According to ωB97M-V/SMD//B3LYP-D4, the first transition state in the aqueous cleavage of the Zn-O bond of Zn(OH)(H2O)2-OGa(OH)2(H2O) (a cluster model of an oxide of In, Ga, Zn or Sn, such as IGZO or ITO) by HF with H3O⁺ (3 further explicit waters, etchant at 1 mol/L, its parts already together, a path on which the metal first binds the new group; at this point: Zn-F forms) has a Zn-O Wiberg bond order (bond to the leaving group) of 0.14.